DFT results

HSE06 on r2SCAN geometries gives a Zn atom (bonded to 4 O; 2.47 Å from the defect) at an O vacancy (charge +2; the missing O was bonded to 1 In, 1 Ga and 1 Zn; nearest metals In at 2.3 Å, Zn at 2.5 Å, Ga at 2.7 Å, In at 3.4 Å and In at 3.5 Å) in amorphous phase of In-Ga-Zn-O with 1:1:4 cation stoichiometry (remark: such values missed their lab check; a learned potential made the glass) a ⁶⁷Zn quadrupole coupling constant (C_Q) of 18.0 MHz.